1. low-density a-InGaZnO4 (ρ = 5.24 g/cm³), In atom (bonded to 5 O at 2.04 to 2.34 Å), quenched structure 8, no defects: r2SCAN with semicore states (remark: such values missed their lab check, which had only other elements; a learned potential made the glass) ¹¹⁵In quadrupolar coupling constant C_Q -360 MHz
2. amorphous In-Ga-Zn oxide (In:Ga:Zn = 4:1:1), In atom (bonded to 6 O; 3.96 Å from the defect) at interstitial H (charge -1; as a hydroxyl; nearest metals In at 2.5 Å, Zn at 2.6 Å, In at 2.7 Å, In at 2.7 Å and In at 3.0 Å): LAK on r2SCAN geometries (remark: such values missed their lab check, which had only other elements; a learned potential made the glass; it may ionize in a larger cell; metals trap two of the electrons, and in HSE06 such forms are almost never as stable as charge +1; the sign means little, as η is near 1) ¹¹⁵In quadrupolar coupling constant C_Q 138 MHz
3. amorphous In-Ga-Zn-O (In:Ga:Zn = 5:1:3), In atom (bonded to 6 O; 2.64 Å from the defect) at interstitial H (charge +1; as a hydroxyl; nearest metals Zn at 2.4 Å, In at 2.6 Å, Ga at 2.6 Å, In at 2.8 Å and In at 3.1 Å): HSE06 on r2SCAN geometries (remark: such values missed their lab check, which had only other elements; a learned potential made the glass) ¹¹⁵In quadrupolar coupling constant C_Q 182 MHz
4. amorphous-phase In2O3, In atom (bonded to 4 O and 1 H; to 5 O without the defect; 2.03 Å from the defect) at interstitial H (charge -1; as H on metal; nearest metals In at 2.0 Å, In at 2.0 Å, In at 2.6 Å, In at 2.8 Å and In at 3.4 Å): HSE06 on r2SCAN geometries (remark: such values missed their lab check, which had only other elements; a learned potential made the glass; usually not the lowest form at this charge) ¹¹⁵In quadrupolar coupling constant C_Q 213 MHz
5. amorphous In-Ga-Zn-O (In:Ga:Zn = 10:1:1), In atom (bonded to 6 O; 3.84 Å from the defect) at an O vacancy holding one H (charge -1; as H on metal; the missing O was bonded to 3 In; nearest metals Ga at 1.6 Å, In at 2.1 Å, In at 2.1 Å, In at 2.2 Å and In at 3.9 Å): r2SCAN (remark: such values missed their lab check, which had only other elements; a learned potential made the glass; it may ionize in a larger cell; metals trap two of the electrons, and in HSE06 such forms are almost never as stable as charge +1) ¹¹⁵In quadrupolar coupling constant C_Q 174 MHz, EFG asymmetry parameter η 0.62
6. amorphous In-Ga-Zn-O (In:Ga:Zn = 4:2:3), In atom (bonded to 6 O; 2.70 Å from the defect) at interstitial H (charge +1; as a hydroxyl; nearest metals Zn at 2.4 Å, In at 2.4 Å, In at 2.7 Å, In at 2.8 Å and In at 3.0 Å): LAK on r2SCAN geometries (remark: such values missed their lab check, which had only other elements; a learned potential made the glass; the sign means little, as η is near 1) ¹¹⁵In quadrupolar coupling constant C_Q -196 MHz
7. amorphous In-Ga-Zn-O (In:Ga:Zn = 3:1:2), In atom (bonded to 6 O at 2.14 to 2.24 Å), quenched structure 2, no defects: r2SCAN with semicore states (remark: such values missed their lab check, which had only other elements; a learned potential made the glass) ¹¹⁵In quadrupolar coupling constant C_Q 160 MHz
8. indium gallium oxide (amorphous, 1 In per 1 Ga), In atom (bonded to 5 O at 2.06 to 2.22 Å), quenched structure 1, no defects: r2SCAN (remark: such values missed their lab check, which had only other elements; a learned potential made the glass) ¹¹⁵In quadrupolar coupling constant C_Q 82 MHz, EFG asymmetry parameter η 0.51